Computed values

r²SCAN run on Nb5B2S2 (space group Cmce, #64) finished: interband ε_2 at 3 eV = 18, interband ε_2 at 5 eV = 11
r²SCAN run on Rb4CoH6 (space group Im-3m, #229) finished: interband ε_2 at 0.5 eV = 1.0, interband ε_2 at 0.75 eV = 1.2, interband ε_2 at 1 eV = 0.71, interband ε_2 at 1.25 eV = 0.58, interband ε_2 at 1.5 eV = 1.1, interband ε_2 at 2 eV = 0.68
r²SCAN run on Sc2CuIn (space group P4/mmm) finished: interband ε_2 at 3 eV = 12, interband ε_2 at 5 eV = 10
r2SCAN+rVV10 run on SrLaTe2 (space group P-3m1, #164) finished: interband ε_2 at 0.5 eV = 18, interband ε_2 at 0.75 eV = 31, interband ε_2 at 1 eV = 2.7, interband ε_2 at 1.25 eV = 1.4, interband ε_2 at 1.5 eV = 1.6, interband ε_2 at 2 eV = 2.4
r²SCAN run on Li4NbO4 (space group I4/m, #87) finished: interband ε_2 at 3 eV = 0.18, interband ε_2 at 5 eV = 0.65
r²SCAN run on Li2Ba3TaO6 (space group P-3m1, #164) finished: interband ε_2 at 0.5 eV = 4.7, interband ε_2 at 0.75 eV = 1.1, interband ε_2 at 1 eV = 0.45, interband ε_2 at 1.25 eV = 0.26, interband ε_2 at 1.5 eV = 0.34, interband ε_2 at 2 eV = 0.41
r²SCAN run on Ni5GeAs2 (space group Immm, #71) finished: interband ε_2 at 3 eV = 10, interband ε_2 at 5 eV = 11
r²SCAN run on Ru3PtAl4 (space group Pmmm, #47) finished: interband ε_2 at 3 eV = 12, interband ε_2 at 5 eV = 6.5
r²SCAN run on ScPt2 (space group Pnma, #62) finished: interband ε_2 at 3 eV = 16, interband ε_2 at 5 eV = 12
r²SCAN run on HfNbRu2 (space group Fm-3m, #225) finished: interband ε_2 at 0.5 eV = 76, interband ε_2 at 0.75 eV = 36, interband ε_2 at 1 eV = 20, interband ε_2 at 1.25 eV = 20, interband ε_2 at 1.5 eV = 19, interband ε_2 at 2 eV = 24
r²SCAN run on ScZrAg (space group Cmcm, #63) finished: interband ε_2 at 0.5 eV = 65, interband ε_2 at 0.75 eV = 41, interband ε_2 at 1 eV = 39, interband ε_2 at 1.25 eV = 33, interband ε_2 at 1.5 eV = 27, interband ε_2 at 2 eV = 19
r2SCAN+rVV10 run on CuPd2Te6 (space group P-31m, #162) finished: interband ε_2 at 3 eV = 5.1, interband ε_2 at 5 eV = 4.0
r²SCAN run on B2 ZrIr finished: interband ε_2 at 0.5 eV = 29, interband ε_2 at 0.75 eV = 29, interband ε_2 at 1 eV = 28, interband ε_2 at 1.25 eV = 14, interband ε_2 at 1.5 eV = 9.1, interband ε_2 at 2 eV = 5.3
r²SCAN run on Y2CrAlC (space group P4/mmm, #123) finished: interband ε_2 at 0.5 eV = 25, interband ε_2 at 0.75 eV = 19, interband ε_2 at 1 eV = 26, interband ε_2 at 1.25 eV = 20, interband ε_2 at 1.5 eV = 18, interband ε_2 at 2 eV = 20
r²SCAN run on HfZrIn (space group I4mm, #107) finished: interband ε_2 at 0.5 eV = 18, interband ε_2 at 0.75 eV = 30, interband ε_2 at 1 eV = 21, interband ε_2 at 1.25 eV = 20, interband ε_2 at 1.5 eV = 28, interband ε_2 at 2 eV = 23
r²SCAN run on Pd15CuZn4 (space group P4/mmm, #123) finished: interband ε_2 at 3 eV = 9.1, interband ε_2 at 5 eV = 5.7
r²SCAN run on ScPtB4 (space group Pbam, #55) finished: interband ε_2 at 0.5 eV = 43, interband ε_2 at 0.75 eV = 42, interband ε_2 at 1 eV = 29, interband ε_2 at 1.25 eV = 21, interband ε_2 at 1.5 eV = 16, interband ε_2 at 2 eV = 11
r²SCAN run on La3Ni2RhSn3 (space group P-62m, #189) finished: interband ε_2 at 0.5 eV = 19, interband ε_2 at 0.75 eV = 16, interband ε_2 at 1 eV = 26, interband ε_2 at 1.25 eV = 24, interband ε_2 at 1.5 eV = 23, interband ε_2 at 2 eV = 25
r²SCAN run on SrPd11Si (space group C2/m, #12) finished: interband ε_2 at 3 eV = 12, interband ε_2 at 5 eV = 4.8
r²SCAN run on CaCu2Zn2 (space group I4/mmm) finished: interband ε_2 at 3 eV = 4.8, interband ε_2 at 5 eV = 3.8
r²SCAN run on BaSr2In9 (space group R-3m, #166) finished: interband ε_2 at 0.5 eV = 132, interband ε_2 at 0.75 eV = 79, interband ε_2 at 1 eV = 53, interband ε_2 at 1.25 eV = 39, interband ε_2 at 1.5 eV = 28, interband ε_2 at 2 eV = 19
r²SCAN run on La2Cu4Ga3Sn (space group P-4m2, #115) finished: interband ε_2 at 3 eV = 8.8, interband ε_2 at 5 eV = 8.1
r²SCAN run on La2Ir4InSi3 (space group P-4m2, #115) finished: interband ε_2 at 0.5 eV = 35, interband ε_2 at 0.75 eV = 35, interband ε_2 at 1 eV = 34, interband ε_2 at 1.25 eV = 27, interband ε_2 at 1.5 eV = 22, interband ε_2 at 2 eV = 16
r²SCAN run on Zr2NiPt (space group P21/m, #11) finished: interband ε_2 at 3 eV = 15, interband ε_2 at 5 eV = 11
r²SCAN run on Th2Rh6B (space group Fm-3m, #225) finished: interband ε_2 at 0.5 eV = 31, interband ε_2 at 0.75 eV = 23, interband ε_2 at 1 eV = 21, interband ε_2 at 1.25 eV = 18, interband ε_2 at 1.5 eV = 12, interband ε_2 at 2 eV = 16
r²SCAN run on Y3RhIr2Zn3 (space group P-62m, #189) finished: interband ε_2 at 0.5 eV = 48, interband ε_2 at 0.75 eV = 46, interband ε_2 at 1 eV = 32, interband ε_2 at 1.25 eV = 38, interband ε_2 at 1.5 eV = 38, interband ε_2 at 2 eV = 21
r²SCAN run on Fe4Ir (space group I4/m, #87) finished: interband ε_2 at 0.5 eV = 59, interband ε_2 at 0.75 eV = 50, interband ε_2 at 1 eV = 39, interband ε_2 at 1.25 eV = 35, interband ε_2 at 1.5 eV = 30, interband ε_2 at 2 eV = 21
r²SCAN run on Zr4GaSi (space group P4/mcc, #124) finished: interband ε_2 at 3 eV = 13, interband ε_2 at 5 eV = 8.9
r²SCAN run on TiGe (space group Pnma, #62) finished: interband ε_2 at 3 eV = 11, interband ε_2 at 5 eV = 14
r²SCAN run on CaPt7Sb2P2 (space group I4/mmm, #139) finished: interband ε_2 at 0.5 eV = 61, interband ε_2 at 0.75 eV = 36, interband ε_2 at 1 eV = 37, interband ε_2 at 1.25 eV = 40, interband ε_2 at 1.5 eV = 31, interband ε_2 at 2 eV = 24
r²SCAN run on NdIrSi3 (space group I4mm, #107) finished: interband ε_2 at 0.5 eV = 29, interband ε_2 at 0.75 eV = 29, interband ε_2 at 1 eV = 32, interband ε_2 at 1.25 eV = 22, interband ε_2 at 1.5 eV = 27, interband ε_2 at 2 eV = 24
r2SCAN+rVV10 run on Sr3CaY3Se8 (space group R-3m, #166) finished: interband ε_2 at 3 eV = 0.33, interband ε_2 at 5 eV = 4.9